DFT results

r2SCAN+rVV10 predicts that monoclinic (P21/c) HfO2 with Si on 6.25% of the cation sites (clamped to the polar phase's (001) plane at +2% biaxial strain, in its own lowest orientation, one quasi-random Hf30Si2O64 cell) has an average Bader charge per Si atom of 3.29 e, an average Bader charge per Hf atom of 2.72 e and an average Bader charge per O atom of -1.38 e.